DFT results

Calculations on tetragonal V2Al5 [P4/mbm] (+1% uniaxial strain along [100]) with LDA yield a density of states within about 0.4 eV of the Fermi energy of 0.613 states/eV per atom.